Simulation summary

Co8Y3Ge in No. 194, compare: mixture / RPBE / V_0 (RPBE): 15.26 Å3/atom / RPBE formation energy: -0.223 eV atom⁻¹ / maximum local magnetic moment (RPBE): 1.60 Bohr magnetons
LuAP in No. 62 / an optimally tuned hybrid (PBE-based) / tuned short-range exact-exchange admixture: 31.4 % / position variance ⟨r²⟩ − ⟨r⟩² of the tuning Wannier function: 1.06 Å²
Ga7TcSi8O28 in P1 / r2SCAN / formation energy from the elements: -2.43 eV atom⁻¹
Bi2MgO4 in P42/mbc / r2SCAN / V/N: 16.1 Å3/atom
TaSnBaTlO6 in No. 216 / a calculation of effective masses (r2SCAN on HSE06's structure, without spin-orbit coupling) / electron DOS mass: 0.78 m0 / hole density-of-states effective mass: 7.26 m0 / average hole effective mass: 1.15 m0 / minimum energy separation to the next conduction band for states near the CBM: 0.70 eV / minimum directional electron effective mass: 0.38 m0 / heaviest principal electron mass: 0.38 m0
Al2Fe4WTi in No. 141 / HSE06 / bulk modulus K at the HSE06 level: 245 GPa / shear modulus calculated with the HSE06 hybrid functional: 184 GPa / Young's modulus calculated with HSE06: 441 GPa
VTiLa2O6 in No. 14, (112) slab / r2SCAN / surface energy σ: 1.30 J/m2
Li4MoO5 in P-1, (21-1) surface / r2SCAN / surface energy σ: 0.67 J/m2
ScCu12Bi10GdSr12S36 in No. 6 / r2SCAN (remark: the magnetic order is undecided) / magnetization M: 0.10 μ_B/atom
lanthanum diselenide in No. 14, H at an interstitial site / r2SCAN, against HSE06's band edges / donor depth below E_c: 0.19 eV / acceptor ionization energy: 0.55 eV / min(E_T − E_V, E_C − E_T) for the deepest defect level: 0.19 eV / formation energy of H_i⁺ at the VBM: 1.32 eV
Rb2LaCo4Ge4 in I4/mmm / r2SCAN+rVV10 / V/N: 24.6 Å3/atom
Ga5Cu3Sb2S6 in No. 217 / r2SCAN / shallow-donor binding energy in the hydrogenic effective-mass approximation: 30.7 meV / donor Bohr radius: 20.2 Å / static permittivity ε_s in the screened Coulomb potential of a point charge: 11.6
yttrium oxytelluride in No. 38 / DD-r2SCANH with spin-orbit coupling / E_g^dir − E_g (DD-r2SCANH): 0.79 eV
InAs3O9 in No. 2 / HSE06 / calculated smallest direct band-gap energy E_g,dir: 4.91 eV / calculated SOC-corrected band gap: 4.89 eV
Li2Cs2SeS in No. 187, (10-12) slab / HSE06, as a correction to r2SCAN (remark: about 0.3 eV less on a face of like energy) / electron affinity (EA) from the HSE06 hybrid functional: 1.00 eV / ionization energy of the lowest-energy surface (HSE06): 3.94 eV
ZnH2O in No. 198 / r2SCAN / bulk modulus B_0: 47 GPa
MnMo4SiB2 in No. 140 / r2SCAN / bulk modulus B_0: 265 GPa
Si2O in No. 166 / r2SCAN / bulk modulus B_0: 95 GPa
HgP2 in No. 194 / r2SCAN+rVV10 / magnetization M: 0.00 μ_B/atom
HgTa3Ti in No. 129 / r2SCAN / modulus of elasticity in shear: 49 GPa / modulus of elasticity in tension: 132 GPa
Ba4GeP4 in P-43n / r2SCAN+rVV10 / V/N: 31.2 Å3/atom
V7Sc6C12 in No. 148 / r2SCAN / modulus of elasticity in shear: 151 GPa / modulus of elasticity in tension: 369 GPa
Hf4Cd3Mg5O16 in No. 5, gap: HSE06, wavelength: 589, thickness: 500 / r2SCAN+rVV10 with independent particles and HSE06's gap, where absorption reaches 1 per μm / absorption onset (α = 1 μm⁻¹): 4.85 eV
La2Ca3Ge5 in No. 63 / r2SCAN / cohesive energy (E_coh): 4.17 eV atom⁻¹ / N(E_F): 0.37 per eV per atom